r²SCAN predicts that VFeZn (space group P3m1, no. 156) has a formation energy of -0.03 eV per atom.

r2SCAN+rVV10 gives Ni2P2Se3S3 (space group P1, no. 1) a shear elastic modulus of 23.2 GPa, a Young's modulus of elasticity of 57.6 GPa, a Poisson coefficient of 0.24, a mass density of 4.24 g/cm3, a K of 28.2 GPa and a universal anisotropy of 6.3.